According to HSE, Er on Sb's site in orthorhombic Sb2Se3 (Pnma) (on the 4c site with 6 Se neighbours at a mean 2.95 Å, with the pure elements as reservoirs) (remark: the guest's 4f shell is frozen; not checked against measurements) has an E<sub>form</sub> (E<sub>F</sub> at midgap) of -4.30 eV, a ground-state defect charge for E<sub>F</sub> − E<sub>V</sub> = E<sub>g</sub>/2 of 0.00 e, a defect formation energy at the valence band maximum (q = +2) of -4.93 eV, a defect formation energy at the valence band maximum (q = 0) of -4.30 eV and a defect formation energy at the valence band maximum (q = -2) of -1.59 eV.
According to HISS, interstitial Ta in monoclinic HfO2 (P21/c) (net spin 1 μB at charge -2 and 0 μB at charge -3) (remark: one charge is never the lowest (negative U)) has a configuration-coordinate difference ΔQ between the q = -2 and q = -3 equilibrium geometries of 5.94 amu^½ Å and a maximum atomic displacement between charge states -2 and -3 of 0.36 Å.